DFT results

[PBEsol] TaNb3Mo3Pt [Pmmm]: calculated energy gap = 0.0 eV
[rSCAN] PbGe2S2Se [Cmc21], keeping the PbSn2S2Se lattice: calculated energy gap = 1.5 eV